DFT results

Compound, Functional, Remark, Segregation energy from the same defect in bulk WSi2 (negative if bound) [eV]
diffusion of the pair of substitutional C and a vacancy on Si sites along the (114)[1-10] symmetric tilt grain boundary in C11b WSi2, RPBE, not checked against measurements, -2.97